r²SCAN run on K2Zr(BO3)2 [R-3m] finished: Pugh ratio (K/G) = 1.94, speed of longitudinal sound waves = 6.26 km s⁻¹, shear wave velocity = 3.46 km s⁻¹, average sound speed v_avg = 3.86 km s⁻¹, θ_D = 490 K, κ_ph,min = 1.3 W/mK
r2SCAN+rVV10 run on InAlS2 [C2/c] finished: Pugh ratio (K/G) = 1.98, speed of longitudinal sound waves = 3.55 km s⁻¹, shear wave velocity = 1.95 km s⁻¹, average sound speed v_avg = 2.18 km s⁻¹, θ_D = 225 K, κ_ph,min = 0.50 W/mK
r²SCAN run on Ni4AuAl5 [P4/mmm] (remark: metallic, and in good metals electrons carry most of the heat) finished: Pugh ratio (K/G) = 2.44, speed of longitudinal sound waves = 5.91 km s⁻¹, shear wave velocity = 3.04 km s⁻¹, average sound speed v_avg = 3.41 km s⁻¹, θ_D = 436 K, κ_ph,min = 1.2 W/mK
r2SCAN+rVV10 run on NbOBr2 (niobium oxydibromide) [C2] finished: Pugh ratio (K/G) = 1.42, speed of longitudinal sound waves = 3.61 km s⁻¹, shear wave velocity = 2.18 km s⁻¹, average sound speed v_avg = 2.41 km s⁻¹, θ_D = 253 K, κ_ph,min = 0.55 W/mK
r²SCAN run on La3AgSn3 [C2/m] (remark: metallic, and in good metals electrons carry most of the heat) finished: Pugh ratio (K/G) = 1.80, speed of longitudinal sound waves = 3.87 km s⁻¹, shear wave velocity = 2.19 km s⁻¹, average sound speed v_avg = 2.43 km s⁻¹, θ_D = 234 K, κ_ph,min = 0.48 W/mK
r2SCAN+rVV10 run on Nb3MoSeS7 [R3m] (remark: metallic, and in good metals electrons carry most of the heat) finished: Pugh ratio (K/G) = 1.73, speed of longitudinal sound waves = 4.44 km s⁻¹, shear wave velocity = 2.53 km s⁻¹, average sound speed v_avg = 2.82 km s⁻¹, θ_D = 311 K, κ_ph,min = 0.73 W/mK
r2SCAN+rVV10 run on La2Y2S3 [C2/m] (remark: metallic, and in good metals electrons carry most of the heat) finished: Pugh ratio (K/G) = 1.86, speed of longitudinal sound waves = 4.93 km s⁻¹, shear wave velocity = 2.76 km s⁻¹, average sound speed v_avg = 3.07 km s⁻¹, θ_D = 309 K, κ_ph,min = 0.66 W/mK
r²SCAN run on GdOCl [P4/nmm] finished: Pugh ratio (K/G) = 2.05, speed of longitudinal sound waves = 4.49 km s⁻¹, shear wave velocity = 2.44 km s⁻¹, average sound speed v_avg = 2.72 km s⁻¹, θ_D = 313 K, κ_ph,min = 0.78 W/mK
r²SCAN run on Ti6ZnGa [P4/mmm] (remark: metallic, and in good metals electrons carry most of the heat) finished: Pugh ratio (K/G) = 1.74, speed of longitudinal sound waves = 6.01 km s⁻¹, shear wave velocity = 3.43 km s⁻¹, average sound speed v_avg = 3.81 km s⁻¹, θ_D = 449 K, κ_ph,min = 1.1 W/mK
r2SCAN+rVV10 run on Ag3InGa2Se6 [I-4] finished: Pugh ratio (K/G) = 4.18, speed of longitudinal sound waves = 3.63 km s⁻¹, shear wave velocity = 1.55 km s⁻¹, average sound speed v_avg = 1.75 km s⁻¹, θ_D = 177 K, κ_ph,min = 0.43 W/mK
r2SCAN+rVV10 run on C10H10CdCl4N2 [C2/c] finished: Pugh ratio (K/G) = 3.10, speed of longitudinal sound waves = 4.16 km s⁻¹, shear wave velocity = 1.98 km s⁻¹, average sound speed v_avg = 2.22 km s⁻¹, θ_D = 294 K, κ_ph,min = 0.89 W/mK
r²SCAN run on Ti5TaFe4 [P4/mmm] (remark: metallic, and in good metals electrons carry most of the heat) finished: Pugh ratio (K/G) = 1.98, speed of longitudinal sound waves = 6.40 km s⁻¹, shear wave velocity = 3.52 km s⁻¹, average sound speed v_avg = 3.92 km s⁻¹, θ_D = 488 K, κ_ph,min = 1.3 W/mK